Computed values

Task: estimate the HSE06 result for a Si dangling bond (backed by two Si and one O) with added O near the interface of HfSiO4 on Si(001) (0.6 Å inside the Si from interface 2, where its bottom (001) surface meets HfSiO4) (remark: one site in one model; a nearby site is lower; a lower state of another sort isn't counted; the site was built around H, so may be tight; a lower structure may be missing; the passivant also bonds to other atoms; includes a wider rearrangement of the stack; not checked against measurements).
Answer: binding energy E_b referenced to an isolated O atom, positive for a bound state, with the defect charge unchanged at -1 8.21 eV

Q: What does r2SCAN give for an N vacancy with added O near the interface of SiO2 on Si3N4 (0.7 Å into the amorphous Si3N4 from interface 1) (remark: one site in one model; the defect moves or rebonds away from this site; not checked against measurements)?
A: The binding energy E_b referenced to an isolated O atom, positive for a bound state, with the defect charge unchanged at +1 is 8.12 eV, the binding energy with respect to atomic O (positive = exothermic binding) at E_F = E_V of amorphous Si3N4 is 8.12 eV and the dissociation energy for release of a free O atom, E_F at midgap of a-Si3N4 is 8.12 eV.

Task: estimate the r2SCAN result for a Ga dangling bond (backed by three N) after O addition, near the interface of Si3N4 on the polar faces of GaN (at a depth of 0.6 Å in GaN, measured from interface 1 between its Ga face (0001) and Si3N4) (remark: one site in one model; the site was built around H, so may be tight; a lower structure may be missing; the passivant also bonds to other atoms; the defect moves or rebonds away from this site; not checked against measurements).
Answer: binding energy E_b referenced to an isolated O atom, positive for a bound state, with the defect charge unchanged at 0 5.93 eV, binding energy E_b referenced to an isolated O atom, positive for a bound state, with the defect charge unchanged at -1 8.25 eV, binding energy relative to an isolated O atom (positive if bound) with the Fermi level at the valence band maximum of GaN 4.06 eV, BE w.r.t. free O atom (positive = bound, midgap E_F in GaN) 6.25 eV and energy cost of removing the bound O as a free atom with E_F at the conduction band edge of GaN 8.12 eV